With PET-OMat-S (machine-learned potential), we obtain for Fe2SbBr [R-3m] a mean atomic volume of 20 Å³ per atom.

Calculations on anosovite-type tantalum(V) nitride with GGA-PBEsol yield a calculated direct band gap of 1.387 eV.